DFT results

DFT-r2SCAN gives Na2Nb2(P2O7)3 (P6_3/m) a total magnetic moment per atom of 0.00 Bohr magnetons per atom.